GGA-PBEsol run on SnMo2C (No. 187) finished: density of electronic states g(E) within roughly 0.2 eV on either side of the Fermi level = 0.767 states/eV per atom, ⟨vF⟩ = 4.321 10⁵ m/s, G_Hill = 101.5 GPa, VRH Young's modulus = 262.3 GPa, elastic constant C11 = 322.9 GPa, elastic constant C12 = 152.3 GPa
HSE06 hybrid DFT run on Hf2ZnIn (P4/mmm) finished: density of electronic states g(E) within roughly 0.2 eV on either side of the Fermi level = 0.733 states/eV per atom, ⟨vF⟩ = 3.420 10⁵ m/s
LAK run on D022 Ni3V (No. 139) finished: density of electronic states g(E) within roughly 0.2 eV on either side of the Fermi level = 0.590 states/eV per atom, ⟨vF⟩ = 2.973 10⁵ m/s
HISS run on Ti4C2SbP (No. 187) finished: density of electronic states g(E) within roughly 0.2 eV on either side of the Fermi level = 0.392 states/eV per atom
MVS run on ZnNiCoSi (No. 216) finished: density of electronic states g(E) within roughly 0.2 eV on either side of the Fermi level = 0.430 states/eV per atom, ⟨vF⟩ = 4.953 10⁵ m/s, degree of spin polarisation around EF = -22.20 %, maximum atom-resolved spin moment = 0.964 μB
BLYP run on GaAu2Mn (No. 225) finished: density of electronic states g(E) within roughly 0.2 eV on either side of the Fermi level = 0.426 states/eV per atom, ⟨vF⟩ = 7.685 10⁵ m/s, degree of spin polarisation around EF = -19.61 %, maximum atom-resolved spin moment = 3.979 μB
SCAN run on MgZnGa (I4mm) finished: density of electronic states g(E) within roughly 0.2 eV on either side of the Fermi level = 0.313 states/eV per atom, ⟨vF⟩ = 13.28 10⁵ m/s
DFT-LDA run on Ga2CuV (No. 123) finished: density of electronic states g(E) within roughly 0.2 eV on either side of the Fermi level = 0.349 states/eV per atom, ⟨vF⟩ = 4.234 10⁵ m/s
HSE06 hybrid DFT run on Co3Fe2Ge (No. 164), -2% uniaxial strain parallel to [0001] finished: density of electronic states g(E) within roughly 0.2 eV on either side of the Fermi level = 0.112 states/eV per atom, degree of spin polarisation around EF = 99.80 %, maximum atom-resolved spin moment = 3.314 μB, energy difference ΔE with respect to the unstrained lattice = 5.737 meV/atom, longitudinal stress in uniaxial tension (+) or compression (−) = -7.867 GPa
PBEsol+SOC run on WZrS2Se2 (P3m1) finished: density of electronic states g(E) within roughly 0.2 eV on either side of the Fermi level = 0.287 states/eV per atom
DFT-LDA run on RhCr2 (No. 227) finished: density of electronic states g(E) within roughly 0.2 eV on either side of the Fermi level = 0.806 states/eV per atom
GGA-PBEsol run on TiWAl (Cmcm) finished: density of electronic states g(E) within roughly 0.2 eV on either side of the Fermi level = 0.702 states/eV per atom, G_Hill = 73.83 GPa, VRH Young's modulus = 194.1 GPa, unscreened plasma energy averaged over polarisation directions = 4.190 eV, direction-averaged ρλ = 11.97 10⁻¹⁶ Ω m², Poisson's ratio from the Hill-averaged bulk and shear moduli = 0.315
r2SCAN meta-GGA run on Si3CGe2 (I-4m2), -2.4% uniaxial strain along [110] finished: density of electronic states g(E) within roughly 0.2 eV on either side of the Fermi level = 0.047 states/eV per atom, energy difference ΔE with respect to the unstrained lattice = 4.662 meV/atom, longitudinal stress in uniaxial tension (+) or compression (−) = -3.567 GPa
AM05 run on PdPt3Y2Si2 (No. 156), lattice fixed to that of Y2Pt3PdGa2 finished: density of electronic states g(E) within roughly 0.2 eV on either side of the Fermi level = 0.449 states/eV per atom
DFT-LDA run on ZnSc2Nb3 (No. 123) finished: density of electronic states g(E) within roughly 0.2 eV on either side of the Fermi level = 1.004 states/eV per atom
MS0 run on Zn4AgPtLa2 (No. 38) finished: density of electronic states g(E) within roughly 0.2 eV on either side of the Fermi level = 0.529 states/eV per atom